DFT results

[r2SCAN+rVV10] clean Ge(001)-2×1, strained by −3.0% in its plane, reaction Si2H6(g) → SiH3* + SiH3* (dissociative adsorption; the two halves go to the two atoms of one dimer) at whichever two nearby dimer atoms give the lowest path (bare Ge and bare Ge), 2.41 nm² cell: TS bond distance Si-Ge, shorter of the two bonds formed in the reaction = 2.53 angstrom, TS bond distance Si-Ge, longer of the two bonds formed in the reaction = 2.66 angstrom, R(Si-Si) in the transition-state geometry, bond broken = 2.58 angstrom, lower bound on the imaginary frequency of the transition state = 187 cm-1